Relaxed structures from a DFT study of an adatom of N on free-standing monolayer WSi2N4

They can include metastable forms and reference structures, such as a clean host or a free molecule. Learned potentials proposed many of the starting structures, and made any amorphous part.

A slab (N145Si72W36, charge -2, net moment 1 μB), relaxed in r2SCAN+rVV10:
253
Lattice="17.354 0 0 -8.677 15.029 0 0 0 23" pbc="T T F"
N 1.446 0.835 6.802
N 4.337 0.834 6.802
N 7.23 0.834 6.8
N 10.123 0.834 6.801
N 13.015 0.835 6.801
N 15.908 0.841 6.78
N 0 3.341 6.799
N 2.892 3.339 6.802
N 5.784 3.339 6.8
N 8.677 3.339 6.799
N 11.569 3.339 6.8
N 14.461 3.341 6.798
N -1.446 5.845 6.799
N 1.446 5.844 6.8
N 4.338 5.844 6.799
N 7.23 5.844 6.799
N 10.123 5.844 6.799
N 13.015 5.844 6.798
N -2.892 8.349 6.799
N 0 8.349 6.799
N 2.892 8.349 6.799
N 5.784 8.349 6.799
N 8.677 8.349 6.799
N 11.569 8.349 6.798
N -4.338 10.854 6.799
N -1.446 10.854 6.8
N 1.445 10.854 6.8
N 4.337 10.853 6.798
N 7.231 10.854 6.799
N 10.124 10.853 6.798
N -5.784 13.358 6.8
N -2.893 13.359 6.801
N 0 13.359 6.801
N 2.891 13.358 6.799
N 5.779 13.356 6.78
N 8.683 13.356 6.78
Si -0.003 1.668 7.313
Si 2.889 1.667 7.312
Si 5.783 1.668 7.308
Si 8.678 1.668 7.307
Si 11.572 1.668 7.311
Si 14.464 1.668 7.312
Si -1.446 4.173 7.308
Si 1.444 4.173 7.309
Si 4.336 4.173 7.307
Si 7.23 4.174 7.305
Si 10.124 4.173 7.306
Si 13.017 4.173 7.307
Si -2.892 6.679 7.306
Si -0.001 6.679 7.306
Si 2.891 6.679 7.306
Si 5.784 6.681 7.306
Si 8.677 6.681 7.305
Si 11.57 6.679 7.305
Si -4.339 9.185 7.306
Si -1.446 9.184 7.306
Si 1.446 9.185 7.306
Si 4.339 9.186 7.308
Si 7.23 9.187 7.309
Si 10.123 9.186 7.307
Si -5.787 11.69 7.309
Si -2.893 11.689 7.307
Si 0.001 11.689 7.307
Si 2.894 11.69 7.309
Si 5.785 11.692 7.311
Si 8.677 11.692 7.311
Si -7.234 14.192 7.313
Si -4.342 14.193 7.31
Si -1.447 14.193 7.308
Si 1.448 14.193 7.309
Si 4.341 14.192 7.312
Si 7.231 14.194 7.276
N -0.003 1.671 9.036
N 2.89 1.668 9.039
N 5.784 1.669 9.035
N 8.677 1.669 9.035
N 11.57 1.668 9.037
N 14.464 1.671 9.034
N -1.446 4.175 9.035
N 1.445 4.173 9.036
N 4.337 4.174 9.035
N 7.23 4.174 9.033
N 10.123 4.174 9.034
N 13.016 4.174 9.034
N -2.892 6.68 9.034
N -0.001 6.68 9.034
N 2.891 6.679 9.034
N 5.784 6.679 9.034
N 8.676 6.679 9.033
N 11.57 6.679 9.033
N -4.338 9.184 9.034
N -1.446 9.184 9.034
N 1.446 9.184 9.034
N 4.338 9.185 9.035
N 7.23 9.184 9.035
N 10.123 9.185 9.034
N -5.784 11.689 9.036
N -2.892 11.689 9.035
N 0 11.689 9.035
N 2.892 11.689 9.036
N 5.782 11.691 9.034
N 8.679 11.691 9.033
N -7.232 14.191 9.036
N -4.341 14.193 9.037
N -1.446 14.193 9.035
N 1.448 14.193 9.036
N 4.339 14.191 9.035
N 7.231 14.194 8.989
W 1.441 2.5 10.292
W 4.335 2.503 10.288
W 7.23 2.504 10.286
W 10.125 2.503 10.287
W 13.019 2.5 10.289
W 15.907 2.5 10.291
W -2.892 5.008 10.286
W -0.001 5.008 10.287
W 2.89 5.008 10.286
W 5.784 5.009 10.285
W 8.677 5.009 10.285
W 11.57 5.008 10.285
W -4.339 7.514 10.286
W -1.446 7.514 10.286
W 1.446 7.514 10.286
W 4.338 7.516 10.285
W 7.23 7.517 10.286
W 10.123 7.516 10.284
W -5.786 10.02 10.287
W -2.893 10.019 10.287
W 0 10.019 10.287
W 2.894 10.021 10.287
W 5.787 10.025 10.289
W 8.675 10.024 10.288
W -4.341 12.524 10.288
W -1.446 12.524 10.287
W 1.448 12.524 10.288
W 4.343 12.526 10.291
W 10.118 12.526 10.291
W 7.231 12.555 10.281
W -5.793 15.027 10.293
W -2.895 15.027 10.287
W 0.002 15.027 10.287
W 2.9 15.027 10.292
W 5.812 15.013 10.283
W 8.649 15.013 10.284
N -0.012 1.66 11.548
N 2.891 1.669 11.54
N 5.784 1.669 11.537
N 8.677 1.669 11.537
N 11.57 1.669 11.538
N 14.47 1.661 11.544
N -1.447 4.178 11.537
N 1.447 4.176 11.537
N 4.338 4.175 11.536
N 7.23 4.174 11.536
N 10.123 4.175 11.535
N 13.014 4.176 11.535
N -2.893 6.68 11.537
N 0 6.68 11.537
N 2.892 6.68 11.536
N 5.784 6.679 11.535
N 8.677 6.679 11.535
N 11.569 6.679 11.535
N -4.339 9.184 11.537
N -1.446 9.184 11.537
N 1.446 9.184 11.537
N 4.338 9.183 11.536
N 7.231 9.185 11.537
N 10.123 9.182 11.535
N -5.783 11.687 11.537
N -2.892 11.688 11.538
N 0 11.688 11.538
N 2.891 11.688 11.538
N 5.79 11.703 11.545
N 8.672 11.7 11.542
N -4.338 14.193 11.538
N -1.446 14.193 11.537
N 1.446 14.194 11.538
N 4.355 14.19 11.548
N 7.23 14.193 11.454
N -7.248 14.188 11.55
Si -0.032 1.632 13.291
Si 14.489 1.633 13.284
Si 2.874 1.659 13.275
Si 5.779 1.666 13.27
Si 8.681 1.666 13.27
Si 11.585 1.66 13.273
Si -1.447 4.162 13.275
Si 1.437 4.165 13.271
Si 4.333 4.171 13.269
Si 7.23 4.174 13.268
Si 10.127 4.172 13.268
Si 13.023 4.166 13.269
Si -2.892 6.676 13.27
Si -0.001 6.676 13.271
Si 2.892 6.681 13.27
Si 5.784 6.684 13.268
Si 8.677 6.684 13.268
Si 11.57 6.68 13.268
Si -4.342 9.187 13.27
Si -1.446 9.185 13.271
Si 1.45 9.188 13.271
Si 4.344 9.199 13.27
Si 7.23 9.202 13.272
Si 10.118 9.196 13.268
Si -5.798 11.696 13.275
Si -2.896 11.69 13.272
Si 0.005 11.691 13.272
Si 2.908 11.698 13.276
Si 5.808 11.745 13.287
Si 8.656 11.735 13.282
Si -7.288 14.183 13.295
Si -4.353 14.191 13.272
Si -1.446 14.192 13.271
Si 1.463 14.191 13.271
Si 4.401 14.183 13.293
N 1.44 0.832 13.771
N 4.335 0.834 13.768
N 7.23 0.835 13.768
N 10.125 0.835 13.767
N 13.019 0.833 13.771
N 0 3.337 13.76
N 2.891 3.337 13.767
N 5.784 3.339 13.767
N 8.677 3.339 13.767
N 11.57 3.338 13.766
N 14.459 3.337 13.758
N -1.447 5.844 13.768
N 1.447 5.844 13.768
N 4.339 5.844 13.767
N 7.23 5.844 13.767
N 10.122 5.844 13.766
N 13.014 5.844 13.767
N -2.893 8.35 13.768
N 0.001 8.35 13.769
N 11.567 8.35 13.767
N 2.895 8.351 13.767
N 5.786 8.351 13.766
N 8.675 8.35 13.765
N -4.341 10.855 13.768
N -1.446 10.855 13.769
N 1.45 10.856 13.769
N 4.347 10.858 13.759
N 7.231 10.857 13.771
N 10.116 10.855 13.758
N -5.791 13.361 13.762
N -2.894 13.36 13.769
N 0.003 13.361 13.768
N 2.901 13.363 13.761
N 15.901 0.859 13.854
N 8.683 13.343 13.858
N 5.788 13.356 13.862
Si 7.255 14.228 14.569
N 7.345 14.379 16.22

A slab (N145Si72W36, charge -2, net moment 3 μB), relaxed in r2SCAN+rVV10:
253
Lattice="17.354 0 0 -8.677 15.029 0 0 0 23" pbc="T T F"
N 1.447 0.836 6.909
N 4.339 0.836 6.909
N 7.231 0.836 6.909
N 10.124 0.836 6.909
N 13.016 0.836 6.909
N 15.908 0.84 6.894
N 0.001 3.341 6.907
N 2.893 3.341 6.909
N 5.785 3.341 6.909
N 8.677 3.341 6.909
N 11.57 3.341 6.909
N 14.462 3.341 6.907
N -1.446 5.846 6.908
N 1.447 5.845 6.909
N 4.339 5.845 6.909
N 7.231 5.846 6.909
N 10.123 5.845 6.909
N 13.015 5.845 6.909
N -2.892 8.35 6.908
N 0 8.35 6.908
N 2.893 8.35 6.908
N 5.785 8.35 6.909
N 8.677 8.35 6.909
N 11.569 8.35 6.908
N -4.338 10.855 6.907
N -1.446 10.855 6.908
N 1.446 10.855 6.908
N 4.338 10.855 6.907
N 7.231 10.855 6.908
N 10.124 10.855 6.907
N -5.784 13.36 6.907
N -2.892 13.36 6.909
N 0 13.36 6.909
N 2.892 13.36 6.907
N 5.781 13.358 6.894
N 8.681 13.358 6.894
Si -0.002 1.669 7.42
Si 2.89 1.669 7.418
Si 5.784 1.67 7.417
Si 8.678 1.67 7.417
Si 11.572 1.669 7.418
Si 14.464 1.669 7.42
Si -1.446 4.174 7.416
Si 1.445 4.174 7.417
Si 4.338 4.175 7.417
Si 7.231 4.176 7.417
Si 10.124 4.175 7.417
Si 13.017 4.174 7.417
Si -2.892 6.68 7.416
Si 0 6.68 7.416
Si 2.892 6.681 7.417
Si 5.785 6.682 7.417
Si 8.677 6.681 7.417
Si 11.57 6.681 7.416
Si -4.339 9.186 7.416
Si -1.446 9.185 7.416
Si 1.447 9.186 7.416
Si 4.339 9.187 7.417
Si 7.231 9.188 7.418
Si 10.123 9.187 7.417
Si -5.786 11.691 7.416
Si -2.893 11.69 7.416
Si 0.001 11.69 7.416
Si 2.894 11.691 7.416
Si 5.785 11.693 7.419
Si 8.677 11.693 7.419
Si -7.233 14.194 7.42
Si -4.34 14.195 7.417
Si -1.446 14.195 7.417
Si 1.448 14.195 7.417
Si 4.341 14.194 7.42
Si 7.231 14.195 7.393
N -0.002 1.67 9.144
N 2.892 1.672 9.145
N 5.783 1.67 9.145
N 8.68 1.67 9.145
N 11.57 1.672 9.145
N 14.464 1.669 9.144
N -1.446 4.178 9.142
N 1.445 4.173 9.144
N 4.34 4.174 9.144
N 7.231 4.177 9.145
N 10.122 4.174 9.145
N 13.018 4.173 9.144
N -2.894 6.68 9.143
N 0.002 6.68 9.143
N 2.893 6.682 9.144
N 5.784 6.68 9.144
N 8.678 6.68 9.144
N 11.569 6.682 9.144
N -4.337 9.185 9.143
N -1.446 9.187 9.143
N 1.445 9.184 9.143
N 4.341 9.186 9.144
N 7.231 9.188 9.145
N 10.121 9.186 9.144
N -5.784 11.691 9.143
N -2.894 11.689 9.143
N 0.002 11.689 9.143
N 2.892 11.691 9.143
N 5.783 11.693 9.143
N 8.68 11.693 9.143
N -7.234 14.191 9.144
N -4.339 14.195 9.144
N -1.446 14.197 9.144
N 1.447 14.194 9.144
N 4.343 14.191 9.144
N 7.231 14.196 9.111
W 2.887 0 10.395
W 5.783 0 10.393
W 8.679 0 10.393
W 11.575 0 10.395
W -1.446 2.504 10.394
W 1.444 2.501 10.395
W 4.336 2.505 10.394
W 7.231 2.505 10.394
W 10.126 2.505 10.395
W 13.019 2.501 10.395
W -2.891 5.009 10.393
W -0.001 5.009 10.393
W 2.892 5.01 10.393
W 5.785 5.011 10.394
W 8.678 5.011 10.394
W 11.571 5.01 10.393
W -4.338 7.516 10.393
W -1.446 7.515 10.393
W 1.447 7.516 10.393
W 4.339 7.517 10.393
W 7.231 7.518 10.395
W 10.123 7.517 10.393
W -5.786 10.021 10.393
W -2.893 10.02 10.393
W 0.001 10.02 10.393
W 2.894 10.021 10.393
W 5.787 10.026 10.395
W 8.676 10.026 10.395
W -7.233 12.526 10.394
W -4.34 12.526 10.393
W -1.446 12.525 10.393
W 1.448 12.526 10.393
W 4.341 12.526 10.394
W 7.231 12.554 10.393
W 5.811 15.015 10.394
W 8.651 15.015 10.394
N -0.008 1.662 11.647
N 2.89 1.671 11.644
N 5.783 1.669 11.642
N 8.679 1.67 11.642
N 11.572 1.671 11.645
N 14.471 1.662 11.647
N -1.446 4.178 11.642
N 1.445 4.175 11.641
N 4.34 4.175 11.643
N 7.231 4.177 11.643
N 10.123 4.175 11.643
N 13.017 4.175 11.641
N -2.893 6.68 11.642
N 0.002 6.68 11.642
N 2.893 6.682 11.642
N 5.784 6.68 11.643
N 8.679 6.68 11.643
N 11.569 6.682 11.642
N -4.337 9.185 11.642
N -1.446 9.187 11.642
N 1.445 9.184 11.642
N 4.341 9.185 11.642
N 7.231 9.19 11.644
N 10.122 9.184 11.642
N -5.783 11.691 11.642
N -2.893 11.689 11.642
N 0.002 11.689 11.642
N 2.891 11.691 11.642
N 5.786 11.702 11.647
N 8.676 11.702 11.647
N -7.244 14.19 11.647
N -4.337 14.195 11.642
N -1.446 14.197 11.642
N 1.445 14.194 11.642
N 4.353 14.19 11.647
N 7.231 14.195 11.596
Si -0.01 1.656 13.37
Si 2.886 1.667 13.374
Si 5.783 1.67 13.371
Si 8.679 1.67 13.371
Si 11.576 1.667 13.374
Si 14.472 1.656 13.37
Si -1.446 4.17 13.372
Si 1.443 4.172 13.37
Si 4.337 4.174 13.371
Si 7.231 4.176 13.371
Si 10.126 4.174 13.372
Si 13.019 4.172 13.37
Si -2.892 6.679 13.371
Si 0 6.679 13.371
Si 2.892 6.681 13.371
Si 5.785 6.683 13.372
Si 8.677 6.683 13.372
Si 11.57 6.681 13.371
Si -4.339 9.186 13.371
Si -1.446 9.185 13.371
Si 1.448 9.186 13.372
Si 4.34 9.19 13.37
Si 7.231 9.193 13.374
Si 10.122 9.19 13.37
Si -5.789 11.693 13.372
Si -2.894 11.691 13.371
Si 0.002 11.691 13.371
Si 2.897 11.693 13.372
Si 5.793 11.707 13.37
Si 8.669 11.707 13.37
Si -7.249 14.194 13.37
Si -4.343 14.193 13.37
Si -1.446 14.194 13.371
Si 1.451 14.194 13.371
Si 4.357 14.194 13.37
N 1.442 0.833 13.88
N 4.337 0.836 13.876
N 7.231 0.836 13.876
N 10.125 0.836 13.877
N 13.02 0.833 13.88
N 15.908 0.873 13.945
N 0.001 3.339 13.87
N 2.892 3.34 13.876
N 5.785 3.34 13.876
N 8.677 3.341 13.876
N 11.571 3.34 13.876
N 14.461 3.339 13.87
N -1.446 5.845 13.876
N 1.447 5.845 13.876
N 4.339 5.845 13.876
N 7.231 5.846 13.876
N 10.123 5.845 13.876
N 13.015 5.845 13.876
N -2.892 8.35 13.876
N 0 8.35 13.876
N 2.893 8.35 13.876
N 5.785 8.352 13.876
N 8.677 8.352 13.876
N 11.569 8.35 13.876
N -4.339 10.855 13.876
N -1.446 10.855 13.876
N 1.447 10.856 13.877
N 4.341 10.855 13.87
N 7.231 10.86 13.881
N 10.122 10.855 13.87
N 5.753 13.342 13.946
N 8.709 13.341 13.946
N -5.785 13.362 13.87
N -2.892 13.36 13.876
N 0 13.36 13.876
N 2.894 13.362 13.87
Si 7.231 14.195 14.318
N 7.234 14.197 16.106

A slab (N145Si72W36, charge -2, net moment 1 μB), relaxed in HSE06:
253
Lattice="17.3367 0 0 -8.6683 15.014 0 0 0 23" pbc="T T F"
N 1.445 0.834 6.807
N 4.333 0.834 6.808
N 7.223 0.834 6.807
N 10.113 0.834 6.807
N 13.002 0.834 6.806
N 15.892 0.841 6.785
N 0 3.338 6.805
N 2.889 3.336 6.808
N 5.778 3.336 6.806
N 8.668 3.336 6.806
N 11.558 3.336 6.807
N 14.447 3.338 6.804
N -1.445 5.839 6.805
N 1.445 5.838 6.806
N 4.334 5.838 6.806
N 7.223 5.838 6.805
N 10.113 5.838 6.805
N 13.003 5.839 6.805
N -2.889 8.341 6.805
N 0 8.341 6.806
N 2.889 8.341 6.806
N 5.779 8.341 6.806
N 8.668 8.341 6.806
N 11.558 8.341 6.805
N -4.334 10.843 6.806
N -1.445 10.844 6.806
N 1.444 10.843 6.806
N 4.333 10.843 6.804
N 7.224 10.843 6.804
N 10.114 10.843 6.803
N -5.778 13.345 6.805
N -2.89 13.346 6.807
N 0 13.346 6.807
N 2.888 13.345 6.804
N 5.773 13.343 6.784
N 8.674 13.343 6.784
Si -0.003 1.666 7.318
Si 2.886 1.666 7.319
Si 5.777 1.667 7.314
Si 8.67 1.667 7.314
Si 11.561 1.666 7.317
Si 14.45 1.667 7.317
Si -1.445 4.168 7.315
Si 1.443 4.169 7.316
Si 4.332 4.169 7.314
Si 7.223 4.17 7.313
Si 10.114 4.17 7.313
Si 13.005 4.169 7.314
Si -2.889 6.672 7.313
Si 0 6.672 7.313
Si 2.889 6.673 7.313
Si 5.779 6.674 7.313
Si 8.668 6.674 7.313
Si 11.558 6.673 7.312
Si -4.335 9.176 7.313
Si -1.445 9.175 7.313
Si 1.445 9.176 7.313
Si 4.335 9.178 7.314
Si 7.223 9.179 7.316
Si 10.113 9.178 7.314
Si -5.781 11.679 7.315
Si -2.89 11.678 7.314
Si 0.001 11.678 7.314
Si 2.891 11.679 7.315
Si 5.779 11.681 7.316
Si 8.668 11.681 7.316
Si -7.227 14.179 7.319
Si -4.337 14.179 7.316
Si -1.445 14.179 7.314
Si 1.447 14.179 7.316
Si 4.337 14.179 7.318
Si 7.224 14.18 7.281
N -0.003 1.67 9.041
N 2.888 1.667 9.044
N 5.778 1.668 9.041
N 8.669 1.668 9.041
N 11.558 1.667 9.043
N 14.45 1.67 9.039
N -1.445 4.171 9.041
N 1.444 4.169 9.042
N 4.333 4.17 9.041
N 7.223 4.17 9.04
N 10.113 4.17 9.04
N 13.003 4.17 9.04
N -2.889 6.673 9.04
N 0 6.673 9.04
N 2.889 6.673 9.04
N 5.779 6.673 9.04
N 8.668 6.673 9.04
N 11.558 6.673 9.039
N -4.334 9.175 9.04
N -1.445 9.175 9.04
N 1.444 9.175 9.04
N 4.335 9.177 9.041
N 7.223 9.176 9.041
N 10.113 9.176 9.04
N -5.779 11.678 9.041
N -2.889 11.677 9.041
N 0 11.677 9.041
N 2.889 11.678 9.041
N 5.776 11.68 9.039
N 8.671 11.68 9.038
N -7.225 14.176 9.041
N -4.337 14.18 9.043
N -1.445 14.179 9.041
N 1.447 14.18 9.042
N 4.335 14.176 9.04
N 7.224 14.18 8.993
W 5.777 -0.001 10.284
W 8.67 -0.001 10.284
W 11.565 -0.001 10.289
W 1.44 2.497 10.289
W 4.331 2.501 10.285
W 7.223 2.501 10.284
W 10.115 2.501 10.284
W 13.006 2.498 10.287
W 15.892 2.498 10.288
W -2.889 5.003 10.284
W -0.001 5.003 10.285
W 2.888 5.004 10.284
W 5.778 5.005 10.283
W 8.668 5.005 10.283
W 11.559 5.004 10.283
W -4.334 7.507 10.283
W -1.445 7.507 10.284
W 1.445 7.507 10.284
W 4.334 7.509 10.283
W 7.223 7.509 10.283
W 10.113 7.509 10.282
W -5.78 10.011 10.284
W -2.89 10.01 10.284
W 0.001 10.01 10.284
W 2.891 10.011 10.284
W 5.781 10.016 10.287
W 8.666 10.015 10.286
W -4.337 12.512 10.285
W -1.445 12.512 10.284
W 1.447 12.512 10.285
W 4.34 12.514 10.288
W 7.224 12.543 10.277
W 10.108 12.514 10.288
W -5.787 15.012 10.29
W 5.806 14.999 10.278
W 8.641 14.998 10.28
N 7.223 14.179 11.44
N -0.012 1.657 11.537
N 2.888 1.668 11.528
N 5.779 1.668 11.526
N 8.668 1.668 11.525
N 11.559 1.668 11.527
N 14.456 1.658 11.533
N -1.445 4.173 11.526
N 1.445 4.172 11.526
N 4.334 4.171 11.525
N 7.223 4.17 11.525
N 10.113 4.171 11.524
N 13.001 4.172 11.524
N -2.89 6.674 11.525
N 0 6.674 11.526
N 2.89 6.673 11.525
N 5.779 6.673 11.524
N 8.668 6.673 11.524
N 11.557 6.673 11.524
N -4.334 9.175 11.525
N -1.445 9.175 11.526
N 1.445 9.175 11.526
N 4.335 9.174 11.525
N 7.224 9.176 11.526
N 10.113 9.173 11.524
N -5.778 11.676 11.526
N -2.889 11.677 11.526
N 0 11.677 11.526
N 2.889 11.677 11.526
N 5.785 11.692 11.533
N 8.663 11.69 11.531
N -7.241 14.174 11.539
N -4.333 14.18 11.527
N -1.445 14.18 11.526
N 1.445 14.18 11.526
N 4.352 14.176 11.537
Si -0.033 1.63 13.28
Si 14.476 1.631 13.274
Si 2.872 1.658 13.263
Si 5.774 1.665 13.258
Si 8.673 1.665 13.258
Si 11.574 1.658 13.262
Si -1.445 4.157 13.263
Si 1.436 4.161 13.259
Si 4.329 4.167 13.258
Si 7.223 4.17 13.257
Si 10.118 4.168 13.257
Si 13.01 4.162 13.257
Si -2.889 6.67 13.259
Si 0 6.67 13.259
Si 2.889 6.675 13.258
Si 5.779 6.678 13.257
Si 8.668 6.678 13.256
Si 11.558 6.674 13.257
Si -4.338 9.178 13.258
Si -1.444 9.176 13.259
Si 1.449 9.179 13.259
Si 4.34 9.19 13.258
Si 7.223 9.193 13.26
Si 10.108 9.188 13.257
Si -5.793 11.685 13.263
Si -2.893 11.679 13.259
Si 0.005 11.68 13.259
Si 2.905 11.686 13.263
Si 5.802 11.734 13.276
Si 8.647 11.725 13.272
Si -7.281 14.169 13.284
Si -4.349 14.177 13.26
Si -1.444 14.178 13.259
Si 1.462 14.177 13.259
Si 4.397 14.169 13.282
N 0.001 3.334 13.749
N 14.445 3.333 13.747
N 4.343 10.848 13.747
N 10.106 10.845 13.746
N -5.785 13.348 13.75
N 2.899 13.35 13.749
N 1.439 0.831 13.759
N 4.331 0.834 13.756
N 7.224 0.835 13.756
N 10.116 0.834 13.756
N 13.006 0.832 13.76
N 15.887 0.86 13.849
N 2.888 3.334 13.755
N 5.778 3.336 13.756
N 8.668 3.336 13.755
N 11.558 3.335 13.754
N -1.445 5.838 13.756
N 1.446 5.838 13.756
N 4.335 5.839 13.755
N 7.223 5.839 13.755
N 10.112 5.838 13.755
N 13.001 5.838 13.755
N -2.89 8.342 13.756
N 0.001 8.342 13.757
N 2.893 8.343 13.755
N 5.78 8.342 13.754
N 8.667 8.342 13.754
N 11.555 8.342 13.755
N -4.336 10.845 13.757
N -1.444 10.845 13.757
N 1.448 10.846 13.757
N 7.224 10.846 13.76
N -2.891 13.347 13.756
N 0.003 13.348 13.756
N 5.781 13.341 13.855
N 8.674 13.33 13.852
Si 7.244 14.213 14.565
N 7.319 14.358 16.216

A slab (N145Si72W36, charge +1, net moment 2 μB), relaxed in HSE06:
253
Lattice="17.3367 0 0 -8.6683 15.014 0 0 0 23" pbc="T T F"
N 1.443 0.833 7.436
N 4.333 0.834 7.428
N 7.224 0.834 7.425
N 10.114 0.834 7.428
N 13.004 0.833 7.436
N 15.892 0.83 7.445
N -0.001 3.332 7.433
N 2.888 3.335 7.426
N 5.778 3.336 7.424
N 8.669 3.336 7.424
N 11.559 3.335 7.426
N 14.448 3.332 7.433
N -1.445 5.837 7.427
N 1.444 5.837 7.426
N 4.333 5.838 7.423
N 7.224 5.838 7.422
N 10.114 5.838 7.423
N 13.003 5.837 7.426
N -2.889 8.341 7.426
N 0 8.341 7.426
N 2.889 8.341 7.424
N 5.779 8.341 7.423
N 8.668 8.341 7.423
N 11.558 8.341 7.424
N -4.336 10.845 7.428
N -1.445 10.844 7.427
N 1.446 10.845 7.428
N 4.337 10.845 7.431
N 7.224 10.845 7.432
N 10.111 10.845 7.431
N -5.783 13.347 7.434
N -2.891 13.346 7.427
N 0.001 13.346 7.427
N 2.893 13.347 7.434
N 5.782 13.347 7.443
N 8.665 13.347 7.443
Si -0.001 1.665 7.925
Si 2.888 1.667 7.914
Si 5.779 1.668 7.91
Si 8.669 1.668 7.91
Si 11.559 1.667 7.914
Si 14.448 1.665 7.925
Si -1.445 4.169 7.913
Si 1.444 4.169 7.912
Si 4.334 4.17 7.909
Si 7.224 4.17 7.908
Si 10.113 4.17 7.909
Si 13.003 4.169 7.912
Si -2.889 6.673 7.911
Si 0 6.673 7.911
Si 2.889 6.673 7.908
Si 5.779 6.672 7.907
Si 8.668 6.672 7.907
Si 11.558 6.673 7.908
Si -4.335 9.176 7.911
Si -1.445 9.176 7.911
Si 1.445 9.176 7.911
Si 4.335 9.175 7.91
Si 7.224 9.175 7.909
Si 10.113 9.175 7.91
Si -5.781 11.678 7.915
Si -2.89 11.678 7.912
Si 0.001 11.678 7.912
Si 2.891 11.678 7.915
Si 5.781 11.678 7.923
Si 8.667 11.678 7.923
Si -7.226 14.18 7.926
Si -4.336 14.18 7.914
Si -1.445 14.18 7.911
Si 1.446 14.18 7.914
Si 4.337 14.18 7.926
Si 7.224 14.179 7.937
N 5.778 1.668 9.648
N 8.669 1.668 9.648
N 4.334 4.169 9.647
N 7.224 4.169 9.645
N 10.113 4.169 9.647
N -2.889 6.673 9.649
N 0 6.673 9.649
N 2.889 6.673 9.646
N 5.779 6.671 9.645
N 8.669 6.671 9.645
N 11.558 6.673 9.646
N -4.334 9.176 9.649
N -1.445 9.176 9.649
N 1.445 9.176 9.649
N 4.333 9.174 9.648
N 7.224 9.173 9.647
N 10.114 9.174 9.647
N -1.445 14.18 9.649
N -0.003 1.663 9.663
N 2.887 1.669 9.652
N 11.56 1.669 9.652
N 14.45 1.663 9.663
N -1.445 4.172 9.651
N 1.445 4.17 9.65
N 13.002 4.17 9.65
N -5.78 11.678 9.653
N -2.89 11.678 9.65
N 0.001 11.678 9.65
N 2.89 11.678 9.653
N 5.782 11.681 9.66
N 8.665 11.681 9.66
N -7.231 14.181 9.663
N -4.336 14.18 9.652
N 1.446 14.18 9.652
N 4.342 14.181 9.663
N 7.224 14.177 9.679
W 2.889 0.001 10.892
W 5.779 0 10.888
W 8.668 0 10.888
W 11.559 0.001 10.892
W -1.445 2.508 10.89
W 1.446 2.504 10.891
W 4.335 2.503 10.888
W 7.224 2.502 10.886
W 10.113 2.503 10.888
W 13.001 2.504 10.891
W -2.89 5.007 10.889
W 0.001 5.007 10.889
W 2.891 5.006 10.886
W 5.779 5.004 10.884
W 8.668 5.004 10.884
W 11.556 5.006 10.886
W -4.335 7.508 10.887
W -1.445 7.508 10.888
W 1.445 7.508 10.887
W 4.334 7.505 10.884
W 7.224 7.504 10.883
W 10.113 7.505 10.884
W -5.779 10.008 10.888
W -2.89 10.01 10.888
W 0 10.01 10.888
W 2.889 10.008 10.889
W 5.779 10.005 10.886
W 8.668 10.005 10.886
W -7.223 12.51 10.895
W -4.334 12.512 10.89
W -1.445 12.512 10.888
W 1.445 12.512 10.89
W 4.334 12.51 10.895
W 7.224 12.514 10.917
W 5.787 15.007 10.919
W 8.661 15.007 10.919
N -0.006 1.678 12.131
N 2.892 1.67 12.13
N 5.78 1.669 12.126
N 8.668 1.669 12.126
N 11.555 1.67 12.13
N 14.453 1.678 12.131
N -1.445 4.175 12.131
N 1.449 4.176 12.128
N 4.336 4.171 12.124
N 7.224 4.17 12.123
N 10.111 4.171 12.124
N 12.999 4.176 12.128
N -2.89 6.675 12.128
N 0.001 6.675 12.128
N 2.891 6.673 12.124
N 5.779 6.67 12.122
N 8.668 6.67 12.122
N 11.556 6.673 12.124
N -4.334 9.175 12.127
N -1.445 9.176 12.127
N 1.445 9.175 12.127
N 4.334 9.17 12.124
N 7.224 9.168 12.123
N 10.113 9.17 12.124
N -5.777 11.675 12.13
N -2.889 11.678 12.128
N -0.001 11.678 12.128
N 2.887 11.675 12.131
N 5.773 11.662 12.127
N 8.674 11.662 12.127
N -7.215 14.18 12.134
N -4.332 14.181 12.128
N -1.445 14.181 12.126
N 1.443 14.181 12.128
N 4.326 14.18 12.134
N 7.224 14.174 12.208
Si 0.059 1.73 13.839
Si 14.388 1.729 13.839
Si 2.899 1.671 13.868
Si 5.781 1.669 13.863
Si 8.666 1.669 13.863
Si 11.548 1.671 13.868
Si -1.445 4.189 13.867
Si 1.46 4.194 13.864
Si 4.339 4.173 13.862
Si 7.224 4.17 13.861
Si 10.108 4.173 13.862
Si 12.987 4.194 13.864
Si -2.891 6.682 13.865
Si 0.001 6.682 13.865
Si 2.894 6.678 13.861
Si 5.78 6.671 13.86
Si 8.667 6.671 13.86
Si 11.554 6.678 13.861
Si -4.334 9.177 13.865
Si -1.445 9.179 13.865
Si 1.444 9.177 13.865
Si 4.331 9.167 13.862
Si 7.224 9.168 13.862
Si 10.116 9.167 13.862
Si -5.776 11.675 13.87
Si -2.888 11.678 13.866
Si -0.001 11.678 13.866
Si 2.886 11.675 13.87
Si 5.766 11.652 13.861
Si 8.681 11.652 13.861
Si -7.216 14.168 13.867
Si -4.329 14.179 13.866
Si -1.445 14.18 13.864
Si 1.44 14.179 13.866
Si 4.326 14.168 13.867
Si 7.223 14.132 14.06
N 7.224 0.834 14.349
N 15.892 0.94 14.314
N 2.894 3.341 14.35
N 5.78 3.337 14.348
N 8.667 3.337 14.348
N 11.554 3.341 14.35
N 4.335 5.84 14.347
N 7.224 5.837 14.346
N 10.112 5.839 14.347
N 2.887 8.34 14.349
N 5.778 8.336 14.346
N 8.669 8.336 14.346
N 11.56 8.34 14.349
N 7.224 10.833 14.344
N 5.724 13.294 14.346
N 8.723 13.294 14.346
N 1.446 0.838 14.351
N 4.338 0.834 14.352
N 10.109 0.834 14.352
N 13.001 0.838 14.351
N 0.015 3.372 14.355
N 14.432 3.372 14.355
N -1.445 5.851 14.353
N 1.45 5.854 14.352
N 12.998 5.854 14.351
N -2.889 8.346 14.351
N -0.001 8.346 14.351
N -4.33 10.843 14.352
N -1.445 10.845 14.351
N 1.441 10.843 14.352
N 4.323 10.825 14.351
N 10.125 10.825 14.351
N -5.767 13.344 14.353
N -2.886 13.346 14.35
N -0.003 13.346 14.351
N 2.877 13.345 14.353
N 15.893 0.136 15.578
